DFT results

When the removal of one surface atom as NH3(g) on HCl-exposed β-Si$_3$N$_4$(0001) with 6.0 NH$_2$/nm² and 6.0 NH/nm², after 0.7 HCl/nm² had adsorbed (A = 1.50 nm² per surface cell) is calculated with RPBE//r2SCAN+rVV10 (remark: not checked against measurements; an upper bound), the removal energy (at the easiest site found, with any ligands taken from the surface) is 0.02 eV.

We ran r2SCAN+rVV10 on the removal of one surface atom as SiCl2(g) on initially bare Si(100), with buckled dimers (p(2×2)), after adsorbing 5.1 Cl per nm² (1.18 nm² cell) (remark: not checked against measurements; an upper bound) and found that its removal energy (at the easiest site found, with any ligands taken from the surface) is 5.45 eV.

When the removal of one surface atom as HfF4(g) on restructured a-HfO$_2$ with F after adsorption of 5.0 HF molecules per nm² (A = 1.20 nm² per surface cell) is calculated with RPBE//r2SCAN+rVV10 (remark: not checked against measurements; a rebuilt layer, which a real surface needn't reach; an upper bound; one patch of a glass that a learned potential made), the removal energy (at the easiest site found, with any ligands taken from the surface) is 1.80 eV.

We ran r2SCAN+rVV10 on the removal of one surface atom as CuI2(g) on Cu(110) + 8.4 I/nm² (adsorbed on the bare surface) (A = 0.72 nm² per surface cell) (remark: not checked against measurements; a rebuilt layer, which a real surface needn't reach; an upper bound) and found that its removal energy (at the easiest site found, with any ligands taken from the surface) is 2.00 eV.

When the removal of one surface atom as AgCl(g) on Ag(111) + 4.6 Cl/nm² (adsorbed on the bare surface) (A = 0.86 nm² per surface cell) is calculated with RPBE//r2SCAN+rVV10 (remark: not checked against measurements; an upper bound), the removal energy (at the easiest site found, with any ligands taken from the surface) is 1.77 eV.

When the removal of one surface atom as RuCl3(g) on initially bare Ru(0001), after adsorbing 5.3 Cl per nm² (0.76 nm² cell) is calculated with RPBE//r2SCAN+rVV10 (remark: not checked against measurements; an upper bound), the removal energy (at the easiest site found, with any ligands taken from the surface) is 7.08 eV.

We ran r2SCAN+rVV10 on the removal of one surface atom as SiCl4(g) on initially bare Si0.5Ge0.5(100), with buckled dimers (p(2×2)), after adsorbing 6.5 HCl per nm² (A = 1.23 nm² per surface cell) (remark: not checked against measurements; a rebuilt layer, which a real surface needn't reach; an upper bound; one random arrangement of the alloy) and found that its removal energy (at the easiest site found, with any ligands taken from the surface) is 2.53 eV.

We ran RPBE//r2SCAN+rVV10 on the removal of one surface atom as InF3(g) on initially bare bixbyite In2O3(111), after adsorbing 6.8 HF per nm² (1.78 nm² cell) (remark: not checked against measurements; a rebuilt layer, which a real surface needn't reach; an upper bound) and found that its removal energy (at the easiest site found, with any ligands taken from the surface) is 2.58 eV.

When the removal of one surface atom as H2S(g) on single-layer MoS$_2$ with 1.4 adsorbed H atoms per nm² (A = 1.40 nm² per surface cell) is calculated with rev-vdW-DF2//r2SCAN+rVV10 (remark: not checked against measurements; an upper bound), the removal energy (at the easiest site found, with any ligands taken from the surface) is -0.11 eV.

When the removal of one surface atom as AlH(g) on Al(111) + 7.3 H/nm² (adsorbed on the bare surface) (A = 0.83 nm² per surface cell) is calculated with rev-vdW-DF2//r2SCAN+rVV10 (remark: not checked against measurements; a rebuilt layer, which a real surface needn't reach; an upper bound), the removal energy (at the easiest site found, with any ligands taken from the surface) is 3.26 eV.

When the removal of one surface atom as Mo(g) on Mo(100) + 7.6 Cl/nm² (adsorbed on the bare surface) (A = 0.79 nm² per surface cell) is calculated with rev-vdW-DF2//r2SCAN+rVV10 (remark: not checked against measurements; an upper bound; r2SCAN+rVV10's magnetism here may be an artefact), the removal energy (at the easiest site found, with any ligands taken from the surface) is 7.09 eV.

When the removal of one surface atom as LaF3(g) on reconstructed hydroxylated (0001) surface of hexagonal La$_2$O$_3$, carrying OH groups, following adsorption of 3.3 HF per nm² (A = 1.20 nm² per surface cell) is calculated with RPBE//r2SCAN+rVV10 (remark: not checked against measurements; a rebuilt layer, which a real surface needn't reach; an upper bound), the removal energy (at the easiest site found, with any ligands taken from the surface) is 3.55 eV.